First-principles data

According to DFT-r2SCAN, the (100) surface of SrCu2Sn2 (C2/m) (ending in half a plane of Sr over Sn) has a work function of 1.89 eV. At the DFT-r2SCAN level, the MgHf2Zn3(101) surface (P4/mmm) (outermost layer HfZn, subsurface HfZn) shows a work function of 4.10 eV. According to DFT-r2SCAN, the SrNiSi3(100) surface (I4mm) (outermost layer SrNiSi3, subsurface SrNiSi3) has a work function of 3.68 eV. According to DFT-r2SCAN, the Sc3GeS2(001) surface (Immm) (outermost layer ScS, subsurface ScGe) has a work function of 2.62 eV. According to DFT-r2SCAN, the gadolinium hexaboride(110) surface (Pm-3m) (outermost layer a half-occupied layer of GdB2, subsurface 2 B) has a work function of 3.80 eV. Experimentally, GdB6 (Pm-3m) has a work function of 2.78 eV (thermionic). At the DFT-r2SCAN level, the europium hexaboride(100) surface (Pm-3m) (outermost layer a half-occupied layer of Eu, subsurface B) shows a work function of 2.74 eV. Experimentally, EuB6 (Pm-3m) has a work function of 4.9 eV (thermionic constant term, thermionic emission). At the r2SCAN+rVV10 level, the calcium diantimonide(10-1) surface (P21/m) (outermost layer Sb, subsurface Ca) shows a work function of 3.52 eV. According to DFT-r2SCAN, the CaAuAl(001) surface (Pnma) (outermost layer Ca, subsurface Au) has a work function of 2.87 eV. According to DFT-r2SCAN, the MgNb3O8(40-1) surface (Cm) (outermost layer 1.5 O (out of 2 O), subsurface Nb) has a work function of 3.89 eV. According to DFT-r2SCAN, the LiFe6Ge4(0001) surface (R-3m) (outermost layer LiGe2, subsurface 3 Fe) has a work function of 4.29 eV. At the DFT-r2SCAN level, the C15 MgCu2(100) surface (outermost layer 2 Cu, subsurface Mg) shows a work function of 4.23 eV. According to DFT-r2SCAN, the (111) surface of Ru2MnGe (Fm-3m) (ending in half a plane of Ru over Ge) has a work function of 4.36 eV. At the DFT-r2SCAN level, the (10-1) surface of PdPtZn (Pm) (ending in Zn over Pd, Zn and Pt) shows a work function of 4.54 eV. At the DFT-r2SCAN level, the (130) surface of Nb5Bi (Cmmm) (ending in Nb over Nb and Nb2Bi) shows a work function of 3.65 eV. According to DFT-r2SCAN, the Co2Ga3(10-10) surface (P-3m1) (outermost layer CoGa, subsurface CoGa) has a work function of 4.46 eV. According to DFT-r2SCAN, the ZrNiAl-type YbPdSn(10-10) surface (outermost layer YbPdSn, subsurface Sn) has a work function of 3.78 eV. At the DFT-r2SCAN level, the Zr3AlC(011) surface (Cmcm) (outermost layer Zr, subsurface Zr, Zr and Al2C2) shows a work function of 3.58 eV. At the r2SCAN+rVV10 level, the SbTe2Se6(10-1) surface (C2/m) (outermost layer Se, subsurface Se, Te, Se and Sb) shows a work function of 5.58 eV. At the DFT-r2SCAN level, the Sc6Ir7Al16(100) surface (Fm-3m) (outermost layer 4 Al, subsurface Sc) shows a work function of 4.11 eV. According to DFT-r2SCAN, the (111) surface of VW2Al (Ama2) (ending in VW over VW and 2 W) has a work function of 3.59 eV. At the DFT-r2SCAN level, the Y2NiRu(001) surface (P4/mmm) (outermost layer a half-occupied layer of Ni, subsurface Y) shows a work function of 3.75 eV. At the DFT-r2SCAN level, the (111) surface of Co7Ga (Fm-3m) (ending in 4 Co over Co3Ga) shows a work function of 5.21 eV. According to DFT-r2SCAN, the (010) surface plane of monophosphate tungsten bronze W4O10(PO4) (outermost layer W2O4 (out of W3O9), subsurface W3O9 and W2O10P2) has a work function of 6.09 eV. At the r2SCAN+rVV10 level, the high-pressure monoclinic niobium trisulphide(100) surface (outermost layer S, subsurface S, a half-occupied layer of S and Nb) shows a work function of 5.71 eV. According to DFT-r2SCAN, the (001) surface of La2IrPdAs2O2 (P-4m2) (ending in As over IrPd) has a work function of 4.43 eV. At the DFT-r2SCAN level, the Y4IrIn(111) surface (F-43m) (outermost layer 3 Y, subsurface Y) shows a work function of 3.09 eV. At the DFT-r2SCAN level, the (10-11) surface of hcp Tc (P63/mmc) (ending in Tc over Tc) shows a work function of 4.71 eV. Experiment gives Tc (P63/mmc) a work function of 4.88 eV (polycrystal). At the DFT-r2SCAN level, the Au2Ga2Sn(10-10) surface (P63/mmc) (outermost layer a half-occupied layer of Sn, subsurface AuGa) shows a work function of 4.35 eV. According to DFT-r2SCAN, the Ba6PdCu(10-10) surface (P-31c) (outermost layer a half-occupied layer of Ba4Pd2, subsurface Ba4Cu) has a work function of 2.34 eV. According to DFT-r2SCAN, the Nb3Si2(100) surface (P4/mbm) (outermost layer Si, subsurface Nb) has a work function of 4.35 eV. At the DFT-r2SCAN level, the oP10-chromium tetraboride(010) surface (outermost layer B, subsurface B and Cr) shows a work function of 5.51 eV. According to DFT-r2SCAN, the ZrNi4In(110) surface (F-43m) (outermost layer 2 Ni, subsurface ZrNi2In) has a work function of 4.25 eV.